First-principles data

Ge (germanium), substitutional I, at the chemical-potential limit giving the lowest formation energy, Δμ(I) = -1.06 eV, Δμ(Ge) = 0 eV (elemental references)
functional: r2SCAN with HSE06 band edges
remark: an unsure finite-size correction; not converged with the cell's size; the defect may not keep this charge in a larger cell; not checked against measurements
formation energy (charge -2, Fermi level at VBM): 6.54 eV

single Hf atom adsorbed at an A-type, square-microfaceted step of Co(0001)
functional: r2SCAN+rVV10
E_step − E_terrace (adatom at the lower step edge): -0.676 eV

antipolar Pbca-ZrO2 with 6.25% of the host cations replaced by terbium and 1.56% of the oxygen sites left vacant to compensate, no applied stress, one SQS realization with cell contents Zr30Tb2O63
functional: LDA
remark: not checked against measurements; 4f levels left out
calculated band-gap energy (counting any defect levels): 3.39 eV

amorphous In-Zn-O with In:Zn = 1:2, O atom (of a hydroxyl; neighbours In at 2.09 Å (which has 5 O), In at 2.17 Å (6 O); H at 0.980 Å; 0.98 Å from the defect) at interstitial H (charge +1; as a hydroxyl; nearest metals Zn at 2.3 Å, In at 2.6 Å, In at 2.8 Å, In at 2.9 Å and Zn at 3.2 Å)
functional: r2SCAN with half a core hole
remark: such values missed their lab check; a learned potential made the glass
shift in the O K-edge absorption threshold with respect to the same atom without the defect: 2.43 eV
O K-edge absorption centroid shift relative to the same atom without the defect: 1.36 eV

one Mg atom on free-standing monolayer 1T-PtSe2 with one Pt vacancy
functional: HSE06+rVV10 on r2SCAN+rVV10 geometries
remark: the same calculation in r2SCAN+rVV10 missed its lab check; may not be converged
relative energy of the permeation transition state (reference: isolated atom): -1.18 eV
energy difference between the penetration transition state and an adatom on the pristine sheet, positive if the transition state is higher: -0.37 eV

wurtzite GaN in P63mc, P on N's site next to interstitial N, charge +1, C1 symmetry, local vibrational mode: the 6th highest of 6 found about its light atoms, in a phonon gap
functional: r2SCAN
fraction of the mode's kinetic energy localized on the defect's P atom: 0.50
fraction of the mode's kinetic energy on one N atom 1.74 Å from the defect P atom: 0.07
fraction of the mode's kinetic energy on a nearby Ga atom: 0.07
mode KE fraction on one Ga (2.67 Å from defect P): 0.06
mode KE fraction on one Ga (2.53 Å from defect P): 0.02
tilt of the defect P atom's oscillation direction away from the c-axis: 72 degrees

heavily Si-doped γ-InSe (R3m), [Si] = 5.3×10²⁰ cm⁻³ (3.12% of In sites), bulk vdW solid, neutral dopant array, site coordinated by 3 Se plus 1 In in the upper half of the layer (z), undoped-host lattice parameters from r2SCAN+rVV10, site point group 3m, SOC off
functional: r2SCAN on r2SCAN+rVV10 geometries
remark: the same calculation in HSE06 missed its lab check; another form is close in energy, and other methods may prefer it; the sampled k-points may miss some valleys
absorption-edge upshift ΔE (undoped host + jellium, same electron concentration n): 0.875 eV
optical mass of the pristine host at the same free-electron density with compensating jellium: 0.344 m₀
unscreened plasma frequency of the undoped host with the same number of electrons in a jellium background: 1.46 eV

calcium and hafnium co-doped GaN, hexagonal BN-like polymorph with planarity enforced, 8.33% and 8.33% of cation sites respectively, ε_xx = ε_yy = 0% referred to the wurtzite phase's (0001) plane, one SQS realization, Ga40Ca4Hf4N48
functional: r2SCAN+rVV10
average effective coordination number of N: 3.0
mean bond distance of N to its bonded neighbours: 1.886 Å

single Mg atom adsorbed at the B step edge (triangular microfacet) of Hf(0001)
functional: transition-state theory on RPBE with PBEsol's prefactor
remark: the same calculation in r2SCAN+rVV10 missed its lab check on barriers; the program warned about an electronic state
edge-diffusion jump rate per path along the base of the step at 25 °C: 4.7e+07 s⁻¹
edge-diffusion jump rate per path along the base of the step at 100 °C: 4.3e+08 s⁻¹
edge-diffusion jump rate per path along the base of the step at 250 °C: 5.4e+09 s⁻¹
edge-diffusion jump rate per path along the base of the step at 400 °C: 2.2e+10 s⁻¹

heavily As-doped γ-InSe (R3m), [As] = 5.3×10²⁰ cm⁻³ (3.12% of Se sites), bulk layered material, dopants in the neutral charge state, periodically repeated, on the site beside 3 In below the midplane of its layer (along z), pristine-host r2SCAN+rVV10 cell, 3m point symmetry, without SOC
functional: HSE06 on r2SCAN+rVV10 geometries
remark: this method missed its lab check; another form is close in energy, and other methods may prefer it
m*_opt along c (rigid-band model of the undoped host at the same hole density): 0.240 m₀
rigid-band basal-plane (⊥ c) hole optical mass of the dopant-free host at the same carrier concentration: 1.33 m₀

rutile SnO2 in P42/mnm, Cu on Sn's site, charge 0, spin 3/2, about C2v symmetry, nucleus: Cu with 6 O at 1.92 to 2.08 Å, part of the defect and with the most spin
functional: HSE06
remark: the ground state is unsure
atomic spin population (Voronoi partitioning): 1.093 electrons
s-orbital spin population in the atom's PAW sphere: -0.008 electrons
p-projected spin magnetization within the atom's PAW sphere: -0.011 electrons
integrated d spin density inside the atomic PAW sphere: 1.119 electrons

α-cristobalite SiO2(101) surface with 4.9 single silanol groups/nm², reaction O-Ti(OMe)3* + H2O → O-Ti(OH)(OMe)2* + MeOH (co-reactant's ligand exchange; following O-H* + Ti(OMe)4 → O-Ti(OMe)3* + MeOH; the grafted Ti is bonded to one O and one OH of the surface), periodic cell with a 1.63 nm² cross section
functional: HSE06-D3(BJ)//r2SCAN+rVV10
remark: r2SCAN+rVV10 missed its lab check on barriers
E(TS) − E(adsorbed reactants): 0.36 eV
TS energy relative to isolated reactants: -0.38 eV
reverse activation energy relative to the adsorbed products: 0.23 eV
overall energy barrier including desorption (largest rise from any state to a subsequent one): 0.80 eV